Calculated properties

trigonal LaRuSbO$_{6}$ (No. 149) was studied in MACE-MPA-0 (machine-learned potential), where its lowest optical phonon at the zone centre (negative if imaginary) equals 102.7 cm⁻¹. Within PBEsol+D3, a (110)-oriented monoclinic Rb$_{3}$BAs$_{2}$ surface (No. 15) (film thickness 6.5 Å) is found to have an electron affinity of 0.88 eV. Within DFT-LDA, tetragonal CoNbGe$_{2}$ (No. 129) (remark: doubtful: it includes the strain energy of another functional's geometry) is found to have a formation energy of -0.40 eV/atom. A neutral As monovacancy in orthorhombic Ga$_{3}$AsSb$_{2}$ (No. 25) (calculated in a cell of 24 atoms) was studied in r²SCAN, where its largest shift of a host atom equals 2.630 Å. Within optB88-vdW, monoclinic W$_{8}$Ge$_{2}$GaSi$_{13}$ (No. 8) (pair in the middle configuration) (remark: doubtful: it includes the strain energy of another functional's geometry) is found to have an interaction energy of the pair (negative for attraction) of 0.219 eV. Within DD-r2SCANH, a neutral Al monovacancy in tetragonal Sr$_{2}$AlNbO$_{6}$ (strontium aluminum niobate) (No. 87) (calculated in a cell of 40 atoms) is found to have a calculated widest gap near the Fermi level of 3.080 eV, a calculated gap between filled and empty levels of 0.000 eV and a largest spin moment on one atom of 0.474 μB. Within r2SCAN+SOC, tetragonal Mg$_{2}$LaPd$_{2}$ (No. 139) is found to have a density of states within about 0.2 eV of the Fermi level of 0.449 states/eV per atom. Within GGA-PBEsol, substitutional Cl on the Br site in orthorhombic SrCoO$_{2}$Br (No. 63) (1 of 6 replaced) is found to have a substitution energy of -0.32 eV. Within GGA-PBEsol, a neutral La monovacancy in tetragonal LaRu$_{2}$In$_{2}$B (No. 123) (calculated in a cell of 24 atoms) is found to have a density of states within about 0.4 eV of the Fermi level of 0.492 states/eV per atom. Within HSE, a neutral He interstitial defect in monoclinic RuAgO$_{4}$ (No. 15) (24-site supercell, all Δμ = 0 relative to the elemental phases) (remark: doubtful: it includes the strain energy of another functional's geometry) is found to have a formation energy of 1.03 eV. The (0001) surface of NiSnSb (R-3m) (7.0 Å film) was studied in r²SCAN, where its work function equals 4.42 eV. Within vdW-DF2, cubic IrO$_{2}$ (iridium oxide) (No. 205) is found to have a density of states within about 0.4 eV of the Fermi level of 0.625 states/eV per atom. Within HSE06+D3(BJ), a neutral Pt vacancy (site 3 of 3) in Pt3ZrTeSe7 (P3m1) (36-atom cell, from the pure elements) (remark: doubtful: it includes the strain energy of another functional's geometry) is found to have a formation energy of 3.20 eV. A two-dimensional crystal of monoclinic V$_{2}$MoS$_{6}$ (No. 12) (layer number N = 1) was studied in r2SCAN+D3(BJ), where its density of states within about 0.2 eV of the Fermi level equals 0.380 states/eV per atom. Within r²SCAN, monoclinic La$_{2}$Pt$_{2}$Ga$_{3}$Ge$_{3}$ (No. 5) is found to have a volume of 20.1 Å³/atom. Within GGA-PBEsol, rhombohedral In$_{2}$Al$_{2}$BAs$_{5}$ (No. 160) is found to have a bulk modulus of 69 GPa.